Computed values

Y2Pt3PdZn2 (P3m1, trigonal) | N12 | mean atomic volume: 18.3 Å^3/atom